Calculated properties

Task: estimate the r²SCAN+rVV10 result for tricarbonyl(cycloheptatriene)molybdenum adsorbed on a full inhibitor layer of butanal (bound by butanal → C4H7O* + ½ H2; 4.0 per nm²), less one molecule per cell, on clean W(110) (in-plane cell area 1.48 nm²) (remark: the adsorbed molecule has taken so much charge that it has all but reacted; the inhibitors move aside, over an unknown barrier).
Answer: shortest distance from the molecule's Mo to the surface's W 2.79 Å, shortest distance from the molecule's O to the surface's W 2.03 Å, shortest distance from the molecule's C to the surface's W 2.15 Å, height of the precursor's Mo above the undisturbed layer's top heavy atom -2.1 Å and net Bader charge of the adsorbed molecule -3.04 e